evGW0@r²SCAN predicts that hexagonal In<sub>3</sub>AlO<sub>6</sub> (P-6m2, #187) has a calculated VBM–CBM gap of 2.93 eV.
MS-B86bl predicts that tetragonal RuCoNiAl<sub>3</sub> (P4mm, #99) has a formation enthalpy of -0.69 eV atom⁻¹.
PBEsol+DMFT predicts that tetragonal TaNi<sub>2</sub>Si<sub>2</sub> (I4/mmm, #139) has a maximum dynamically screened moment of a d shell in the paramagnetic state of 0.049 μB, a largest instantaneous d-electron local moment of 0.944 μB and a mass enhancement factor of 1.102.
SevenNet-0 (machine-learned potential) predicts that rhombohedral AgCuF<sub>6</sub> (R-3, #148) (+2.4% (11-20) biaxial strain, out-of-plane dimension fixed) (remark: without LO-TO splitting) has an ω<sub>max</sub>(Γ) of 403 1/cm.
LDA gives tetragonal Cu<sub>3</sub>Al (I4/mmm, #139) a DOS near E<sub>F</sub> (about ±0.2 eV) of 0.305 states/eV per atom, a mean magnitude of the group velocity on the Fermi surface of 9.599 10⁵ m/s and a total energy with respect to the Fm-3m structure of -21.58 meV atom⁻¹.
r²SCANh predicts that tetragonal Rb<sub>2</sub>BaMgSb<sub>2</sub> (P-4m2, #115) has a calculated smallest direct gap of 1.574 eV.
PBEsol gives tetragonal LiZn<sub>2</sub>GaO<sub>4</sub> (I-42m, #121) a wavenumber of the lowest-lying optical phonon at the Brillouin zone centre (negative if imaginary) of 149.0 1/cm, a mean electronic dielectric constant ε<sub>∞</sub> of 4.000, a Tr(κ<sub>L</sub>)/3 at 300 K of 22.79 W/m·K, a lattice thermal conductivity perpendicular to the c axis at 300 K of 21.05 W/m·K, a κ<sub>L</sub> along the c axis at 300 K of 26.26 W/m·K and a Tr(κ<sub>L</sub>)/3 at 300 K with zero isotopic mass variance of 24.07 W/m·K.
BEEF-vdW gives tetragonal MnAlSi (I4mm, #107) a bulk modulus of 174 GPa.